DFT results

Compound	Space group	Case	Theory	Result
Li₆NbAsO₈	P2	[010] axis strained uniaxially by +3%	PBEsol	distance from lithium to the furthest atom in its first coordination sphere 2.537 Å; average lateral strain -0.674 %
NaLiSb2Se4	Pmm2	-	r²SCAN	distance from lithium to the furthest atom in its first coordination sphere 2.858 Å
LiInSeTe	I2₁2₁2₁	(001) biaxial strain, ε = -0.75%	PBE	distance from lithium to the furthest atom in its first coordination sphere 2.765 Å; strain component in the direction normal to (001) 0.861 %
LiCaN	Pnma	-	PBEsol	distance from lithium to the furthest atom in its first coordination sphere 2.150 Å
LiFeNbO₄ (lithium iron niobium oxide)	Imma	[100] axis strained uniaxially by +1.2%	LDA	distance from lithium to the furthest atom in its first coordination sphere 1.985 Å; average lateral strain -0.366 %
Li₂GaAlO₄ (lithium gallium aluminum oxide)	C222₁	(001) biaxial strain, ε = +1%	PBE	distance from lithium to the furthest atom in its first coordination sphere 2.077 Å; strain component in the direction normal to (001) -0.775 %
Na₅LiS₆ (sodium lithium sulfide)	Amm2	(001) biaxial strain, ε = -2.25%	PBE	distance from lithium to the furthest atom in its first coordination sphere 2.827 Å; strain component in the direction normal to (001) 1.427 %
monoclinic LiYO2	P21/c	+1.2% biaxial strain in the (001) plane	PBE	distance from lithium to the furthest atom in its first coordination sphere 2.021 Å; strain component in the direction normal to (001) -1.048 %